DFT results

| formula | space group | functional | remark | energy of mixing from ScRuSi and ScFeSi in the P-62m structure [meV/atom] |
|---|---|---|---|---|
| Sc3FeRu2Si3 | Amm2 | WC | doubtful: it includes the strain energy of another functional's geometry | 0.028 |
| Sc3Fe2RuSi3 | Amm2 | r²SCAN+SOC | doubtful: it includes the strain energy of another functional's geometry | 3.140 |